{"compound": "wurtzite gallium mononitride", "space_group": "P6_3mc", "system": "Li_{i}-Fe_{Ga} pair, charge +1, spin 5/2, about Cs symmetry, nucleus: N with 3 Ga at 1.94 to 1.95 Å and 1 Fe at 1.97 Å, 1.97 Å from the atom with the most spin", "method": "PBEsol on HSE06 geometries", "¹⁴N Fermi contact hyperfine constant [MHz]": 4.56, "¹⁴N dipolar HFCC A_dip (A∥ = A_iso + 2A_dip) [MHz]": 0.92, "¹⁴N quadrupole coupling constant e²qQ/h [MHz]": -0.66, "net unpaired spin inside the atomic Voronoi polyhedron [electrons]": 0.205}
{"compound": "wurtzite aluminium nitride", "system": "Sc_{Al}-B_{Al} pair, charge -1, spin 1/2, about C1 symmetry, nucleus: N with 1 B at 1.55 Å, 2 Al at 1.91 to 1.93 Å and 1 Sc at 2.11 Å, 2.11 Å from the atom with the most spin", "method": "r2SCAN on HSE06 geometries", "remark": "in a test radical the isotropic part was over 25% off the all-electron value", "¹⁴N Fermi contact hyperfine constant [MHz]": 28.6, "¹⁴N dipolar HFCC A_dip (A∥ = A_iso + 2A_dip) [MHz]": 1.68}